First-principles data

formula, space group, system, theory, remark, result
SnIn₂AgAu₄, Pmm2, -, r²SCAN, -, longest distance from Ag to its first shell of neighbours 3.042 Å
AlCuAg, Imm2, -, PBEsol, -, longest distance from Ag to its first shell of neighbours 3.239 Å
AgInSn, Cm, +1% biaxial strain in the (010) plane, PBE, -, longest distance from Ag to its first shell of neighbours 3.160 Å; strain normal to the (010) plane -1.222 %
K₄Ag₂AsBi, Amm2, (001)-plane biaxial strain: +3%, PBEsol, -, longest distance from Ag to its first shell of neighbours 3.370 Å; strain normal to the (001) plane -2.282 %
CrAgSeTe, R3m, external pressure of 8 GPa, PBEsol, doubtful, longest distance from Ag to its first shell of neighbours 2.730 Å
Sn₂Ag₃Pd₃, Pmm2, -, PBE, -, longest distance from Ag to its first shell of neighbours 3.051 Å
PtNiAgCu5, Pmm2, +0.75% uniaxial strain along [001], PBEsol, -, longest distance from Ag to its first shell of neighbours 2.750 Å; mean transverse strain -0.316 %
alpha-silver antimony disulfide, C2/c, uniaxially strained by +0.75% along [001], r²SCAN, -, longest distance from Ag to its first shell of neighbours 2.636 Å; mean transverse strain -0.288 %
Al₄Ag₂NbMo, Pmm2, (100)-plane biaxial strain: -2.4%, PBEsol, -, longest distance from Ag to its first shell of neighbours 2.897 Å; strain normal to the (100) plane 2.950 %
LiAgGeO3, Pmm2, +0.5% uniaxial strain along [001], PBE, -, longest distance from Ag to its first shell of neighbours 2.509 Å; mean transverse strain -0.090 %
CaAgO2, Cmme, +1.2% uniaxial strain along [001], PBEsol, -, longest distance from Ag to its first shell of neighbours 2.257 Å; mean transverse strain -0.308 %
Sn₄CuAg₁₁, Fmm2, (010)-plane biaxial strain: -1.5%, r²SCAN, -, longest distance from Ag to its first shell of neighbours 3.085 Å; strain normal to the (010) plane 1.840 %
AgCoRhNb, Pmmm, (001)-plane biaxial strain: +2%, r²SCAN, -, longest distance from Ag to its first shell of neighbours 2.852 Å; strain normal to the (001) plane -2.056 %
Ag5CuSn2, Pm, -3.6% uniaxial strain along [001], PBE, -, longest distance from Ag to its first shell of neighbours 3.118 Å; mean transverse strain 1.293 %
Bi₂In₃Ag₃, Pm, (001)-plane biaxial strain: +2%, r²SCAN, doubtful, longest distance from Ag to its first shell of neighbours 3.476 Å
AgCuAs2S2, Pmn21, -1% uniaxial strain along [100], PBEsol, -, longest distance from Ag to its first shell of neighbours 2.521 Å; mean transverse strain 0.311 %